Compound & Space group & Case & Functional & Remark & Substitution energy [eV] \\
\hline
monoclinic CaSb$_{2}$ & P2$_{1}$/m, #11 & Ga substituting for Sb (GaSb) (6-fold site), on 1 of 16 sublattice sites & PET-OMat-S (machine-learned potential) & - & 0.30 \\
rhombohedral Si$_{4}$Ge$_{3}$Sn & R3m, #160 & Mg substituting for Sn (MgSn), on 1 of 4 sublattice sites & DFT (LDA) & - & 0.96 \\
tetragonal CdHgTe$_{2}$ & P$\bar{4}$m2, #115 & Ga substituting for Cd (GaCd), on 1 of 8 sublattice sites & PET-OMat-S (machine-learned potential) & - & 0.34 \\
tetragonal PbFBr & P4/nmm, #129 & Te substituting for Br (TeBr), on 1 of 8 sublattice sites & DFT-PBE & doubtful: it includes the strain energy of another functional's geometry & 2.59 \\
Sb2SSeTe & R3m, rhombohedral & point defect Zn_Sb (3-fold site), 1 in 14 & PBE+D3(BJ) & - & -0.21 \\
cubic In$_{4}$Sb$_{3}$As & P$\bar{4}$3m, #215 & Sn substituting for In (SnIn), on 1 of 16 sublattice sites & PET-OMat-S (machine-learned potential) & - & 0.33 \\
tetragonal WMoCuAl$_{5}$ & P4/mmm, #123 & Pd substituting for Cu (PdCu), on 1 of 4 sublattice sites & MACE-MPA-0 (machine-learned potential) & - & 0.11 \\
hexagonal CuBi & P6$_{3}$/mmc, #194 & Sb substituting for Bi (SbBi), on 1 of 16 sublattice sites & DFT-PBEsol & - & -0.16 \\
cubic In$_{4}$As$_{3}$P & P$\bar{4}$3m, #215 & Ge substituting for P (GeP), on 1 of 4 sublattice sites & DFT-PBE & doubtful & 1.07 \\
monoclinic In$_{2}$Ga$_{4}$PSb$_{5}$ & Pm, #6 & Hg substituting for In (HgIn) (next to 4 Sb), on 1 of 4 sublattice sites & DFT (r2SCAN) & doubtful: it includes the strain energy of another functional's geometry & 0.84 \\
Ga8Se5S3 & P3m1 & Zn substituting for Ga (site 7 of 8), 1 in 24 & DFT (LDA) & doubtful: it includes the strain energy of another functional's geometry & 0.91 \\
6R-TaS$_{2}$ & - & P substituting for S (PS) (site 4 of 4), on 1 of 16 sublattice sites & DFT (r2SCAN) & doubtful: it includes the strain energy of another functional's geometry & 2.00 \\
SrPd3O4 & Pm-3n & P substituting for O, 1 in 16 & DFT (r2SCAN) & - & 3.01 \\
trigonal TaNbC & P3m1, #156 & P substituting for C (PC), on 1 of 9 sublattice sites & SevenNet-l3i5 (machine-learned potential) & - & 1.03 \\
rhombohedral Ag$_{3}$SbSe$_{3}$ & R3c, #161 & Cd substituting for Sb (CdSb), on 1 of 4 sublattice sites & PET-MAD-S 1.6 (machine-learned potential) & - & -0.20 \\
MgCu2-type ZrZn$_{2}$ & - & Ta substituting for Zr (TaZr), on 1 of 8 sublattice sites & DFT-PBE & - & 0.77 \\